Compound & Case & Functional & Remark & a-axis optical mass m*$_{opt}$ (undoped host, rigid bands, same electron concentration) [m_0] & Optical (conductivity) effective mass of electrons in the b direction (undoped host, RBA, same carrier density) [m_0] & m$_{opt}$,∥c (undoped host, RBA, matched electron concentration) [m_0] \\
\hline
MgZnO2 (Pmc21) with Al on 12.5% of the Zn sites (2.6×10²¹ cm⁻³) & ordered alloy, periodic array of neutral dopants, at the undoped r2SCAN lattice, no spin-orbit coupling & HSE06 on r2SCAN geometries & this method missed its lab check & 0.567 & 0.584 & 0.574 \\